DFT results

Within MACE-MPA-0 (machine-learned potential), K4Na4SOSe2 in I4mm (remark: doubtful: the cell and its end members may not have kept one structure) is found to have an enthalpy of mixing ΔH_mix from the P4mm end members K₂Na₂SSe and K₂Na₂OSe of 0.805 meV/atom.